First-principles data

* a 4-atom Ta cluster on bare TiN(100), unreacted with the surface: RPBE (remark: the same calculation in r2SCAN+rVV10 missed its lab check) energy of the heaped or upright form less the flat-lying form 2.25 eV
* a 2-atom Ag cluster on monolayer MoS2, unreacted with the surface: HSE06+D3(BJ)//r2SCAN+rVV10 (remark: the same calculation in r2SCAN+rVV10 missed its lab check) energy of the heaped or upright form less the flat-lying form 0.13 eV
* a 5-atom Ag cluster on Ru(0001), unreacted with the surface: PBEsol (remark: the same calculation in r2SCAN+rVV10 missed its lab check) energy of the heaped or upright form less the flat-lying form 0.70 eV
* Sn ad-cluster of 6 atoms on Si(111) with full H termination, one H to each top Si atom, not reacted with the substrate: r2SCAN+rVV10 (remark: this method missed its lab check; the flat form isn't level) energy of the heaped or upright form less the flat-lying form -1.45 eV
* 5-atom cluster of copper on an α-cristobalite SiO₂(101) slab terminated with 4.9 single silanols nm⁻², not reacted with the substrate: PBEsol (remark: the same calculation in r2SCAN+rVV10 missed its lab check; may include a change of the surface itself; the flat form isn't level) energy of the heaped or upright form less the flat-lying form 0.13 eV
* Mo_6 cluster on monolayer WSe₂, not reacted with the substrate: rev-vdW-DF2 (remark: the same calculation in r2SCAN+rVV10 missed its lab check) energy of the heaped or upright form less the flat-lying form -2.03 eV
* Bi_5/c-TaN(100) (clean surface, distorted cubic substrate), not reacted with the substrate: RPBE (remark: the same calculation in r2SCAN+rVV10 missed its lab check; a larger cell may hold a lower, longer shape; a soft, vacancy-free slab, unlike the real crystal) energy of the heaped or upright form less the flat-lying form 0.68 eV
* Ir_4/α-Al₂O₃(0001) (clean surface), not reacted with the substrate: PBEsol (remark: the same calculation in r2SCAN+rVV10 missed its lab check; the flat form isn't level) energy of the heaped or upright form less the flat-lying form 0.30 eV